First-principles data

When t-ZrO$_{2}$ is calculated with PBEsol, the average electron effective mass is 0.76 m0.
We ran PBE on monoclinic GaIn$_{5}$As$_{6}$ (space group Cm) and found that its smallest interatomic separation is 2.517 Å.